With PBEsol, we obtain for ordered Cd0.8Zn0.2Se0.2Te0.8 (#119) ((001) biaxial strain, ε∥ = -2.25%, ε⊥ = 0) an energy relative to the unstrained cell of 10.15 meV/atom and a mean in-plane stress, positive in tension of -2.403 GPa. With WC, we obtain for MgScNO (P4/mmm) (+2.4% uniaxial strain along [001], other dimensions held) an energy relative to the unstrained cell of 5.976 meV/atom and a uniaxial stress, positive in tension of 7.012 GPa.